Simulation summary

CaAl$_2$C$_2$ (space group P$\bar{3}$m1) by first-order quasi-harmonic phonons in HSE06 (with r²SCAN's k-mesh correction) -> mean atomic volume at 300 K from the HSE06 hybrid functional with lattice vibrations included 13.06 Å³/atom, HSE06 share of the thermal expansion from γ > 0 modes offset by γ < 0 modes at 300 K 0.00 %